HSE06 predicts that Pb4Sn2S2TeSe3 (Amm2) (remark: doubtful: the cells may differ in a second way, such as a distortion that only some of them made, so their differences needn't come from the stated change) has a calculated E$_{gap}$ of 1.2 eV. HSE06 predicts that a gamma′-Pt$_3$Al(311) slab (film thickness 5.8 Å) has a calculated E$_{gap}$ of 0.0 eV. HSEsol predicts that RbNaSe (P4/nmm, #129) has a calculated E$_{gap}$ of 2.8 eV. HSE12s gives a Ru$_3$CuAl$_2$(10-10) slab (P-3m1, #164) (film thickness 10.9 Å) a calculated E$_{gap}$ of 0.0 eV. HSE06 predicts that an YCo$_2$Si$_2$(100) slab (I4/mmm, #139) (film thickness 7.7 Å) has a calculated E$_{gap}$ of 0.0 eV. HISS predicts that a Ti$_4$Nb$_3$(110) slab (I4/mmm, #139) (film thickness 11.5 Å) has a calculated E$_{gap}$ of 0.0 eV. HSE06 gives the (010) surface of Ni3AsS (Pmc21) (12.9 Å film) a calculated E$_{gap}$ of 0.0 eV. rMS-RPBEl predicts that an In$_3$Al$_2$N$_2$P$_3$(11-20) slab (R3m, #160) (film thickness 3.8 Å) has a calculated E$_{gap}$ of 2.0 eV. HSE06 predicts that a (100) thin film of Rb$_3$NiO$_2$ (approximately 9 Å thick, with K on the outermost Rb sites) has a calculated E$_{gap}$ of 1.0 eV. HSE06 gives a LaMnFeSi$_2$(100) slab (I-4m2, #119) (film thickness 7.9 Å) a calculated E$_{gap}$ of 0.0 eV. HSE03 gives a NbV$_2$C$_2$(11-20) slab (R-3m, #166) (film thickness 6.0 Å) a calculated E$_{gap}$ of 0.0 eV. HSE12s+SOC predicts that an In$_2$AlSb$_3$(010) slab (Cm, #8) (film thickness 8.6 Å) has a calculated E$_{gap}$ of 0.0 eV. HSE06 gives a (100) thin film of Pd$_7$In (approximately 8 Å thick, with Al on the outermost In sites) a calculated E$_{gap}$ of 0.0 eV. PBEsol predicts that the (010) surface plane of CsSnF$_3$ (cesium tin fluoride) (Pnma, #62) (film thickness 4.5 Å) has a calculated E$_{gap}$ of 4.3 eV. HSEsol predicts that a 2D sheet of BiInSb$_2$Se$_6$ (Cm, #8) (1L) has a calculated E$_{gap}$ of 1.2 eV. HSE06 gives a (110) thin film of MgF$_2$ (magnesium fluoride) (≈10-Å-thick layer) a calculated E$_{gap}$ of 8.0 eV.